RbTaTeO6 (Imma) by an optimally tuned hybrid with spin-orbit coupling -> calculated bandgap 4.93 eV
As3 Ca3 Cu2 Zn1 (P-62m, hexagonal) by HSE -> calculated bandgap 0.00 eV
C1 Cl1 N2 Sm1 (P2₁/m, monoclinic) by HSE (remark: 4f levels left out) -> calculated bandgap 4.56 eV
ilmenite potassium metaantimonate by HSE -> calculated bandgap 4.72 eV